Computed values

TaFe2Al (No. 123), neutral vacant iron site, 32-atom supercell, referenced to the pure elements / MACE-MPA-0 (machine-learned potential) / E_form 1.47 eV